Ge3Sn5 in Fmm2; hybrid DFT (HSE06); calculated band-gap energy 0.00 eV